Formula & Case & Functional & Remark & Result \\
\hline
gaseous Ru(iPrCp) & name: (isopropylcyclopentadienyl)ruthenium & B2GP-PLYP-D3(BJ)//ωB97X-D3(BJ) & not checked against measurements; a ground state's spin is unsure & adiabatic electron affinity (EA_a) 0.53 eV; anion VDE 0.51 eV \\
antipolar o-HfO2 (Pbca) with 3.12% Sr cation substitution compensated by 1.56% vacancies on the O sublattice & on a (001) polar-phase template at -1% epitaxial strain, in its own energetically favored orientation, one Hf31SrO63 quasirandom configuration & r²SCAN+rVV10 & not checked against measurements & shortest axis of the pseudocubic unit cell 4.972 angstrom; intermediate axis length of the pseudocubic unit cell 5.097 angstrom; longest edge of the pseudocubic cell 5.191 angstrom \\
bare Mo(110) & reaction Mo(NtBu)2(NMe2)2 → Mo(NtBu)2(NMe2)* + NMe2* (Mo(NtBu)2(NMe2)2 = bis(tert-butylimido)bis(dimethylamido)molybdenum) at a full inhibitor layer of acetylacetone (enol) (bound by Hacac → C5H7O2* + ½ H2; 3.3 per nm²), 1.54 nm² cell, gas at 10 Pa & transition-state theory on rev-vdW-DF2//r²SCAN+rVV10 & not checked against measurements; from a constrained structure, not a true saddle; with estimated vibrations & decadic logarithm of the rate coefficient in s⁻¹ for reaction out of the adsorbed state at 250 °C -44.1 \\
α-cristobalite SiO2(101) with 4.9 single silanols per nm² & O atom (in C6H20HfN3O3Sn; bonded to Hf and Sn; accepting an H bond from O) of the adsorbed product of the step Sn-O-H* + Hf(NMe2)4 → Sn-O-Hf(NMe2)3* + HNMe2 (earlier: SnCl4 binds at O-H and loses Cl as HCl, then H2O replaces the grafted group's Cl with OH, releasing HCl (three times)), coverage 0.61 per nm² & r²SCAN ΔSCF on r²SCAN+rVV10 geometries & not checked against measurements; the product may have lower forms & XPS chemical shift of O 1s vs. O bonded to 2 H in H2O(g) -4.01 eV; O 1s initial-state shift vs. O bound to 2 H in H2O(g) -0.17 eV; O 1s final-state shift (screening part only) vs. O bonded to 2 H in H2O(g) -3.84 eV \\
Ge-Ge cleavage by HF2⁻(aq) in SiGe modeled as the Ge(SiH3)2(OH)-GeH3 cluster & 3 additional explicit water molecules, 1 M etchant, direct pathway without adduct formation & PBE0-D3(BJ)/SMD//B3LYP-D4 & this method missed its lab check; the change with temperature is unreliable; ωB97M-V's barriers for Ge and SiGe are far above those from measured etch rates & log10 of the Eyring rate constant per bond (s⁻¹) at 80 °C and 1 M etchant -9.8 \\
CHCCHC* + O* → CCHCC* + OH* step on the (211) surface of Ir & - & harmonic transition-state theory on RPBE//rev-vdW-DF2 & - & log10 of the forward rate constant in s⁻¹ at 200 °C, per site at unit coverages -3.3; log10 of the forward rate constant in s⁻¹ at 300 °C, per site at unit coverages -0.4; log10 of the forward rate constant in s⁻¹ at 400 °C, per site at unit coverages 1.6; 300 °C reverse rate constant per site at unit coverages, log10(k/s⁻¹) 3.2 \\
gaseous Sb(SH)3 & - & PBE0-D3(BJ) & - & R(Sb-S), central atom-ligand 2.421 angstrom; IAO partial charge of the central Sb atom 0.72 e; Bader charge of the central Sb atom 1.19 e \\
amorphous In-Ga-Zn oxide (In:Ga:Zn = 10:1:1) & In atom (bonded to 7 O; to 5 O without the defect; 3.96 Å from the defect) at an O vacancy holding two H (charge 0; as two H on metals; the missing O was bonded to 3 In and 1 Zn; nearest metals In at 2.1 Å, In at 2.2 Å, Zn at 2.3 Å, In at 3.1 Å and In at 3.2 Å) & DFT-r2SCAN & such values missed their lab check, which had only other elements; a learned potential made the glass; the sign means little, as η is near 1 & C_Q (e²qQ/h) of ¹¹⁵In -176 MHz; quadrupolar asymmetry parameter ηQ 0.98 \\
β-Si3N4(0001) with 6.0 NH2 and 6.0 NH per nm² & C atom (bonded to 3 H and Al; one of 2 alike) of intact adsorbed AlHMe2, coverage 0.67 per nm² & r²SCAN+rVV10 & - & smallest bond length d(C–H) 1.09 angstrom; largest bond length d(C–H) 1.10 angstrom; interatomic distance between bonded C and Al atoms 1.98 angstrom; height h above the top non-H atom of the adsorbate-free slab 2.7 angstrom \\
Si3N4 on (111) silicon & N atom (bonded to 3 Si at 1.62 to 1.75 Å; 5.5 Å into the amorphous Si3N4 from the interface) in a stack & DFT-HSE06 & one small model of the interface & nitrogen partial atomic charge (IAO scheme, ground state) -1.12 e \\
SrTiO3 (perovskite, 4 f.u. cell, 3 Ba in place of Sr) & energetically preferred among sampled configurations, mechanically free & DFT (LDA) & not checked against measurements; a lower form of the perovskite cell exists & formation energy relative to 0.25 perovskite SrTiO3 + 0.75 perovskite BaTiO3 18.9 meV per formula unit \\
the reaction Ni(CH2CHCH)* → Ni* + CH2CHCH* on Si-terminated NiSi2(111) & - & rev-vdW-DF2 & the saddle is mainly another motion than the bond's breaking & r(Ni···C) of the scissile bond in the transition structure 2.17 angstrom; transition-state imaginary-mode wavenumber with immobile slab atoms, sign dropped 155 1/cm; total net Bader charge of the adsorbed species in the TS geometry -1.12 e; ZPE correction to Ea,fwd -0.04 eV \\
reactant complex for gas-phase abstraction from NbF5 by CH3 to give NbF4 and CH3F & spin doublet & PW6B95-D3(BJ)//ωB97X-D3(BJ) & not checked against measurements & ΔH(298 K) relative to separated reactants -23.2 kJ mol⁻¹ \\
one HCl molecule on free-standing graphene with a ten-atom hole (two fused rings) whose 8 rim atoms each carry one H & - & rev-vdW-DF2 on r²SCAN+rVV10 geometries & r2SCAN+rVV10 missed its lab check on the few such cases measured; partly strain, at r2SCAN+rVV10's lattice constant & energy at the top of the permeation barrier, measured from the gas-phase level 0.125 eV; energy difference between the permeation transition state and the physisorbed state 0.38 eV \\
two-atom system of uncharged Fe and Cu in free space & lowest-energy electronic solution found, vs. two non-interacting atoms & scalar-relativistic LDA & not checked against measurements & pair potential V(r) at r = 2 Å -2.147 eV \\
the Σ17 (223)[1-10] symmetric tilt grain boundary in fcc Au & - & RPBE & not checked against measurements; the work of separation may be too high & separation energy 0.92 J m-2 \\